Relaxed structures from a DFT study of Mg on Ga's site at the P core of the 30° Shockley partial in GaP (F-43m)

They can include metastable forms and reference structures, such as a clean host or a free molecule. Learned potentials proposed many of the starting structures, and made any amorphous part.

The defect in the dipole's cell (Ga287MgP288, net moment 1 μB), relaxed in r2SCAN:
576
Lattice="20.6184 -18.908 0.9328 19.5518 18.908 -0.8187 0 0 15.4207" pbc="T T T"
P 12.014 9.042 -0.34
Ga 27.619 9.834 -0.276
P 16.534 5.898 -0.174
Ga 25.436 6.678 -0.194
P 18.737 9.032 -0.157
P 25.41 9.031 -0.2
Ga 14.258 9.821 -0.224
Ga 20.963 9.812 -0.15
P 14.284 12.19 -0.201
P 21.068 2.743 -0.064
Ga 16.597 3.541 -0.11
Ga 23.281 3.533 -0.088
P 23.221 5.889 -0.143
Ga 18.763 6.675 -0.143
P 20.962 12.168 -0.119
Ga 16.527 12.97 -0.128
Ga 23.182 12.951 -0.146
P 23.201 15.298 -0.078
Ga 14.646 0.4 0.036
Ga 21.178 0.386 0.048
P 16.59 15.332 -0.047
Ga 18.835 16.133 -0.02
P 12.505 -0.441 0.106
Ga 25.825 -2.748 0.237
Ga 12.491 -2.806 0.261
P 28.166 -6.67 0.393
Ga 10.318 -6.069 0.432
P 10.353 -3.764 0.425
P 30.423 -3.452 0.396
Ga 30.405 -5.844 0.486
P 8.069 -6.738 0.569
Ga 5.852 -2.81 0.649
Ga 32.692 -2.716 0.818
P 5.902 -0.486 0.762
Ga 3.793 0.39 0.909
P 39.634 -0.407 1.058
Ga 37.436 0.398 1.112
P 32.876 -0.362 1.21
P 4.089 2.75 1.172
Ga 6.37 3.535 1.282
P 6.389 5.909 1.33
Ga 33.178 3.617 1.436
P 9.267 -0.611 1.501
P 33.204 5.96 1.472
Ga 8.643 6.663 1.509
P 10.988 2.694 1.641
P 30.963 2.895 1.618
Ga 28.756 6.734 1.61
P 28.744 9.075 1.629
Ga 10.894 9.859 1.562
Ga 13.204 3.529 1.734
P 13.164 5.895 1.662
P 26.558 5.905 1.725
Ga 15.399 6.678 1.738
P 15.386 9.042 1.717
Ga 24.301 9.819 1.736
P 17.724 2.748 1.842
P 24.402 2.748 1.843
Ga 26.604 3.548 1.781
P 19.884 5.89 1.794
Ga 22.106 6.675 1.785
P 22.08 9.032 1.774
Ga 17.621 9.822 1.768
P 17.636 12.184 1.801
P 24.298 12.173 1.764
Ga 19.868 12.971 1.819
P 28.9 -0.392 1.921
Ga 24.529 0.391 1.945
Ga 19.945 3.532 1.852
P 19.92 15.332 1.9
Ga 22.153 16.133 1.881
P 15.653 -0.398 2.028
P 22.322 -0.403 1.977
Ga 11.321 0.352 1.953
Ga 17.861 0.393 1.992
P 18.016 -16.142 2.119
Ga 20.246 -15.347 2.093
P 20.234 -3.544 2.107
Ga 15.774 -2.756 2.127
Ga 22.456 -2.76 2.112
P 20.302 -12.985 2.167
Ga 15.871 -12.177 2.219
Ga 22.538 -12.203 2.183
P 15.871 -9.824 2.24
P 22.553 -9.837 2.206
Ga 18.093 -9.042 2.202
P 18.069 -6.685 2.183
P 24.779 -6.688 2.224
Ga 20.292 -5.902 2.172
P 13.57 -3.559 2.21
P 26.974 -3.534 2.204
Ga 30.959 0.632 2.168
Ga 24.788 -9.053 2.253
Ga 13.611 -5.917 2.254
Ga 27.014 -5.899 2.294
Ga 9.197 -2.864 2.257
Ga 29.209 -2.724 2.254
P 29.281 -9.86 2.396
Ga 11.419 -9.071 2.365
P 11.404 -6.725 2.388
P 31.533 -6.666 2.447
Ga 6.959 -5.932 2.51
Ga 33.786 -5.915 2.649
P 6.97 -3.585 2.554
P 33.839 -3.549 2.728
Mg 7.244 0.399 2.662
Ga 36.107 -2.779 2.822
P 2.744 -0.408 2.86
Ga 0.549 0.397 2.912
P 36.336 -0.418 3.024
Ga 34.157 0.378 3.104
P 7.534 2.806 3.223
P 34.258 2.761 3.318
Ga 32.1 6.727 3.419
Ga 9.777 3.492 3.485
Ga 29.873 3.702 3.55
P 9.799 5.875 3.468
P 29.86 6.02 3.538
P 12.024 9.061 3.517
Ga 12.025 6.684 3.565
Ga 14.263 9.835 3.633
Ga 27.632 9.84 3.573
P 14.348 2.745 3.704
P 27.72 2.764 3.703
Ga 16.583 3.529 3.75
P 16.527 5.89 3.683
P 23.228 5.893 3.711
Ga 18.758 6.673 3.714
Ga 25.443 6.688 3.658
P 18.739 9.033 3.698
P 25.417 9.042 3.653
Ga 20.966 9.819 3.704
P 14.281 12.203 3.658
P 20.977 12.179 3.736
Ga 16.524 12.974 3.731
Ga 23.202 12.971 3.707
Ga 27.787 0.388 3.847
P 21.074 2.745 3.789
Ga 23.285 3.535 3.765
P 16.577 15.336 3.819
P 23.25 15.328 3.781
Ga 18.819 16.133 3.84
P 19.006 -0.401 3.911
P 25.603 -0.405 3.911
Ga 14.467 0.393 3.925
Ga 21.21 0.389 3.896
P 21.342 -16.142 4.014
Ga 23.591 -15.356 4.03
Ga 19.114 -2.758 4.025
P 12.227 -0.416 4.021
Ga 16.919 -15.343 4.063
P 16.968 -12.981 4.13
P 23.649 -12.988 4.112
Ga 19.193 -12.194 4.101
P 19.203 -9.832 4.126
Ga 21.432 -9.05 4.129
P 21.413 -6.689 4.109
Ga 16.954 -5.905 4.112
Ga 23.643 -5.908 4.136
P 16.902 -3.548 4.05
P 23.588 -3.548 4.063
Ga 12.433 -2.767 4.125
Ga 25.815 -2.757 4.098
Ga 25.891 -12.2 4.182
P 25.915 -9.83 4.195
Ga 14.762 -9.048 4.178
P 14.739 -6.695 4.166
P 28.17 -6.667 4.248
P 30.438 -3.453 4.248
P 12.548 -9.842 4.26
Ga 28.16 -9.049 4.299
Ga 10.256 -5.889 4.3
Ga 30.411 -5.845 4.34
P 10.212 -3.5 4.296
P 8.061 -6.717 4.419
Ga 5.92 -2.765 4.554
Ga 32.725 -2.747 4.657
P 6.112 -0.427 4.725
Ga 3.925 0.39 4.789
Ga 30.987 0.629 4.796
P 39.581 -0.406 4.93
P 33.041 -0.411 5.035
Ga 37.387 0.401 4.995
P 4.099 2.764 5.018
Ga 6.36 3.576 5.089
P 6.387 5.936 5.198
Ga 33.197 3.615 5.267
P 33.21 5.958 5.326
P 30.991 2.877 5.425
Ga 8.645 6.67 5.356
Ga 10.895 9.862 5.419
P 10.942 2.686 5.507
P 13.153 5.88 5.521
Ga 28.752 6.741 5.489
P 28.743 9.081 5.489
Ga 13.188 3.507 5.601
Ga 26.599 3.552 5.619
P 19.885 5.889 5.647
P 26.554 5.909 5.581
Ga 15.392 6.669 5.596
Ga 22.106 6.673 5.637
P 15.383 9.035 5.571
P 22.077 9.029 5.628
Ga 17.619 9.817 5.623
Ga 24.297 9.812 5.592
P 24.289 12.164 5.624
P 29.053 -0.348 5.746
P 17.728 2.748 5.693
P 24.398 2.748 5.7
Ga 19.948 3.532 5.704
P 17.638 12.179 5.654
Ga 19.87 12.97 5.671
P 19.92 15.331 5.747
Ga 22.149 16.14 5.722
P 15.67 -0.405 5.822
P 22.306 -0.405 5.849
Ga 17.872 0.392 5.81
Ga 24.506 0.391 5.827
Ga 20.236 -15.344 5.948
P 18.004 -16.14 5.978
P 20.298 -12.982 6.022
Ga 22.533 -12.195 6.036
P 18.068 -6.685 6.043
Ga 20.291 -5.904 6.03
P 13.574 -3.567 6.03
P 20.232 -3.545 5.967
Ga 15.777 -2.762 5.965
Ga 22.453 -2.761 5.972
Ga 11.16 0.371 6.026
Ga 15.876 -12.177 6.071
P 15.873 -9.823 6.098
P 22.553 -9.831 6.061
Ga 18.094 -9.043 6.059
Ga 24.789 -9.046 6.11
P 24.785 -6.679 6.08
Ga 13.616 -5.923 6.093
Ga 27.023 -5.888 6.149
P 26.993 -3.519 6.057
Ga 29.231 -2.692 6.098
Ga 11.419 -9.073 6.185
P 11.406 -6.727 6.174
P 29.282 -9.855 6.254
P 31.531 -6.663 6.306
Ga 6.953 -5.971 6.375
Ga 9.152 -2.879 6.356
Ga 33.781 -5.908 6.513
P 6.95 -3.632 6.452
P 33.825 -3.54 6.605
Ga 36.089 -2.765 6.688
P 2.729 -0.399 6.673
Ga 0.543 0.405 6.739
Ga 7.034 0.396 6.715
P 36.259 -0.399 6.912
Ga 34.056 0.435 7.023
P 7.451 2.733 7.038
P 9.135 -0.588 7.057
P 34.239 2.792 7.185
P 9.763 5.846 7.324
Ga 32.092 6.731 7.271
Ga 9.745 3.456 7.353
Ga 29.886 3.598 7.385
P 29.876 5.952 7.383
Ga 12.005 6.662 7.42
P 12.013 9.044 7.371
Ga 27.622 9.828 7.431
P 27.708 2.777 7.55
P 16.534 5.897 7.537
Ga 25.436 6.677 7.516
P 25.411 9.03 7.509
Ga 14.257 9.822 7.487
P 14.283 12.191 7.509
Ga 27.879 0.43 7.645
P 14.373 2.742 7.556
P 21.068 2.743 7.645
Ga 16.595 3.539 7.601
Ga 23.281 3.533 7.621
P 23.221 5.889 7.567
Ga 18.763 6.676 7.568
P 18.739 9.035 7.554
Ga 20.966 9.818 7.56
P 20.968 12.176 7.592
Ga 16.526 12.97 7.582
Ga 23.19 12.963 7.563
P 23.21 15.32 7.636
P 25.671 -0.393 7.744
P 16.586 15.332 7.664
Ga 18.83 16.133 7.692
P 12.464 -0.442 7.831
P 18.966 -0.4 7.77
Ga 14.62 0.395 7.754
Ga 21.178 0.385 7.757
P 21.341 -16.137 7.863
Ga 16.913 -15.341 7.924
Ga 23.588 -15.344 7.872
P 16.886 -3.544 7.906
P 23.598 -3.542 7.916
Ga 19.101 -2.757 7.88
Ga 25.826 -2.748 7.947
P 16.966 -12.979 7.987
P 23.645 -12.98 7.965
Ga 19.192 -12.194 7.958
Ga 25.886 -12.191 8.043
P 19.206 -9.833 7.982
Ga 14.752 -9.048 8.033
Ga 21.435 -9.049 7.986
P 14.726 -6.692 8.021
P 21.418 -6.687 7.964
Ga 16.945 -5.903 7.967
Ga 23.648 -5.903 7.992
Ga 12.49 -2.808 7.973
P 12.53 -9.825 8.111
P 25.913 -9.824 8.056
P 28.166 -6.667 8.106
Ga 10.316 -6.057 8.147
P 10.344 -3.744 8.144
P 30.423 -3.451 8.107
Ga 28.159 -9.049 8.156
Ga 30.405 -5.842 8.197
P 8.072 -6.744 8.275
Ga 5.865 -2.791 8.395
Ga 32.691 -2.715 8.528
P 5.896 -0.418 8.577
Ga 3.75 0.419 8.651
P 39.618 -0.406 8.777
Ga 37.424 0.4 8.827
P 32.873 -0.361 8.918
P 4.058 2.77 8.878
Ga 6.332 3.538 8.952
P 6.383 5.905 9.047
Ga 33.178 3.616 9.145
P 33.204 5.959 9.18
Ga 8.638 6.657 9.219
P 9.208 -0.605 9.322
P 10.983 2.694 9.34
P 30.962 2.896 9.328
Ga 28.757 6.729 9.319
P 28.747 9.069 9.336
Ga 10.891 9.853 9.274
Ga 13.21 3.526 9.445
P 13.16 5.89 9.372
P 26.558 5.903 9.435
Ga 15.397 6.676 9.45
P 15.383 9.04 9.427
Ga 24.299 9.814 9.446
Ga 26.604 3.546 9.491
P 19.884 5.889 9.504
Ga 22.105 6.673 9.495
P 22.079 9.03 9.484
Ga 17.619 9.821 9.479
P 17.634 12.183 9.512
P 24.294 12.168 9.474
Ga 19.867 12.97 9.53
P 28.899 -0.392 9.632
P 17.724 2.747 9.551
P 24.402 2.747 9.552
Ga 19.946 3.531 9.562
P 19.914 15.331 9.611
Ga 22.145 16.131 9.594
P 15.653 -0.402 9.732
P 22.323 -0.403 9.685
Ga 11.302 0.368 9.69
Ga 17.861 0.392 9.697
Ga 24.529 0.391 9.654
P 18.011 -16.141 9.831
Ga 20.24 -15.344 9.804
P 20.234 -3.544 9.816
Ga 15.779 -2.76 9.834
Ga 22.456 -2.76 9.822
P 20.298 -12.982 9.879
Ga 15.871 -12.178 9.928
Ga 22.532 -12.199 9.895
P 15.871 -9.825 9.949
P 22.551 -9.834 9.92
Ga 18.093 -9.043 9.911
P 18.07 -6.686 9.892
P 24.777 -6.684 9.939
Ga 20.292 -5.903 9.882
P 13.576 -3.566 9.915
P 26.974 -3.533 9.916
Ga 30.957 0.633 9.878
Ga 24.785 -9.048 9.971
Ga 13.616 -5.924 9.961
Ga 27.014 -5.899 10.007
Ga 9.189 -2.896 9.999
Ga 29.208 -2.724 9.966
P 29.277 -9.866 10.11
Ga 11.422 -9.078 10.07
P 11.41 -6.733 10.09
P 31.53 -6.67 10.158
Ga 6.959 -5.964 10.216
P 6.975 -3.617 10.266
Ga 33.782 -5.917 10.36
P 33.834 -3.551 10.438
Ga 7.21 0.384 10.36
Ga 36.101 -2.78 10.533
P 2.717 -0.409 10.581
Ga 0.524 0.402 10.631
P 36.324 -0.419 10.736
Ga 34.148 0.379 10.815
P 7.5 2.705 10.869
P 34.255 2.761 11.029
Ga 32.1 6.724 11.128
Ga 9.781 3.437 11.2
P 9.774 5.831 11.177
P 29.86 6.02 11.249
P 12.013 9.04 11.227
Ga 29.872 3.702 11.261
Ga 12.01 6.658 11.276
Ga 14.254 9.824 11.344
Ga 27.634 9.827 11.281
P 14.351 2.74 11.413
P 27.72 2.763 11.413
P 16.527 5.889 11.393
P 23.228 5.891 11.42
Ga 18.758 6.672 11.424
Ga 25.443 6.684 11.368
P 18.739 9.033 11.408
P 25.417 9.038 11.362
Ga 20.967 9.819 11.415
P 14.275 12.194 11.368
P 20.978 12.18 11.446
Ga 16.518 12.968 11.442
Ga 23.205 12.97 11.419
P 21.075 2.745 11.498
Ga 16.586 3.528 11.459
Ga 23.285 3.534 11.475
P 16.57 15.331 11.528
P 23.255 15.332 11.489
P 19.009 -0.402 11.617
P 25.601 -0.405 11.622
Ga 14.48 0.388 11.63
Ga 21.212 0.389 11.604
Ga 27.786 0.388 11.557
Ga 18.811 16.129 11.551
P 21.333 -16.139 11.727
Ga 23.579 -15.348 11.748
Ga 19.115 -2.759 11.734
P 12.245 -0.426 11.724
Ga 16.915 -15.341 11.775
P 16.965 -12.98 11.842
P 23.643 -12.985 11.827
Ga 19.19 -12.193 11.814
P 19.201 -9.831 11.838
Ga 21.43 -9.05 11.842
P 21.411 -6.688 11.821
Ga 16.956 -5.907 11.821
Ga 23.641 -5.905 11.849
P 16.904 -3.55 11.759
P 23.586 -3.546 11.774
Ga 12.444 -2.78 11.831
Ga 25.814 -2.757 11.809
Ga 25.888 -12.209 11.899
P 25.915 -9.837 11.909
Ga 14.763 -9.051 11.888
P 14.742 -6.699 11.875
P 12.549 -9.847 11.967
Ga 28.158 -9.053 12.012
P 28.168 -6.671 11.96
Ga 10.266 -5.916 12.005
P 10.232 -3.534 12.005
P 30.436 -3.455 11.959
P 8.066 -6.734 12.125
Ga 30.409 -5.848 12.051
Ga 5.938 -2.794 12.242
P 6.182 -0.43 12.339
Ga 32.722 -2.748 12.368
Ga 3.936 0.385 12.471
Ga 30.984 0.629 12.507
P 39.562 -0.41 12.64
P 33.037 -0.412 12.748
Ga 37.373 0.402 12.706
P 4.096 2.751 12.725
Ga 6.361 3.512 12.81
P 6.397 5.888 12.892
Ga 33.195 3.616 12.979
P 33.209 5.959 13.038
P 30.99 2.878 13.136
Ga 8.645 6.652 13.071
Ga 10.892 9.854 13.129
P 10.949 2.668 13.22
P 13.15 5.874 13.232
Ga 28.752 6.74 13.201
P 28.743 9.079 13.203
Ga 13.192 3.503 13.31
Ga 26.598 3.552 13.33
P 26.554 5.908 13.292
Ga 15.39 6.666 13.305
Ga 22.106 6.671 13.347
P 15.381 9.032 13.28
P 22.076 9.026 13.338
Ga 17.618 9.815 13.333
Ga 24.297 9.807 13.301
P 24.288 12.158 13.334
P 17.73 2.748 13.403
P 24.397 2.748 13.411
Ga 19.949 3.532 13.414
P 19.885 5.889 13.357
P 17.636 12.177 13.363
Ga 19.868 12.967 13.381
Ga 22.149 16.134 13.434
P 15.686 -0.406 13.526
P 29.05 -0.349 13.457
Ga 17.883 0.392 13.517
Ga 24.505 0.391 13.538
P 19.919 15.328 13.453
P 22.304 -0.404 13.56
P 18.001 -16.139 13.69
Ga 20.234 -15.343 13.665
P 20.295 -12.981 13.735
Ga 20.29 -5.903 13.742
P 13.58 -3.571 13.741
P 20.231 -3.544 13.679
Ga 15.781 -2.764 13.675
Ga 22.451 -2.76 13.683
Ga 11.191 0.349 13.721
Ga 15.874 -12.176 13.784
Ga 22.531 -12.197 13.754
P 15.871 -9.823 13.811
P 22.552 -9.832 13.774
Ga 18.092 -9.042 13.771
Ga 24.788 -9.047 13.822
P 18.067 -6.684 13.755
P 24.784 -6.68 13.79
Ga 13.619 -5.927 13.802
P 26.992 -3.519 13.767
Ga 29.23 -2.693 13.809
Ga 11.422 -9.083 13.894
P 11.413 -6.741 13.884
Ga 27.022 -5.889 13.859
P 29.28 -9.87 13.962
P 31.529 -6.669 14.015
Ga 9.17 -2.912 14.047
Ga 6.956 -5.986 14.076
P 6.96 -3.652 14.145
Ga 33.779 -5.912 14.224
P 33.824 -3.543 14.315
Ga 36.088 -2.767 14.399
P 2.736 -0.404 14.358
Ga 0.548 0.402 14.43
Ga 7.089 0.368 14.393
P 36.256 -0.401 14.625
P 9.19 -0.625 14.69
Ga 34.054 0.435 14.735
P 7.469 2.709 14.76
P 34.238 2.792 14.897
P 9.767 5.837 15.036
Ga 32.091 6.732 14.984
Ga 9.76 3.444 15.074
Ga 29.885 3.599 15.097
P 29.875 5.953 15.096
Ga 12.006 6.66 15.132
P 14.377 2.745 15.267
P 27.707 2.777 15.261
Ga 27.878 0.43 15.356
P 18.966 -0.399 15.483
P 25.67 -0.392 15.455
P 21.349 -16.141 15.573
Ga 23.601 -15.359 15.6
Ga 16.913 -15.34 15.636
P 16.885 -3.543 15.619
P 23.597 -3.541 15.627
Ga 19.1 -2.756 15.592
P 16.965 -12.979 15.699
P 23.651 -12.991 15.673
Ga 19.192 -12.194 15.671
Ga 25.895 -12.211 15.745
P 19.205 -9.832 15.694
Ga 14.75 -9.046 15.745
Ga 21.434 -9.049 15.697
P 14.724 -6.69 15.736
P 21.417 -6.687 15.675
Ga 16.943 -5.902 15.679
Ga 23.648 -5.903 15.701
P 12.528 -9.824 15.827
P 25.916 -9.838 15.757
Ga 28.159 -9.053 15.863
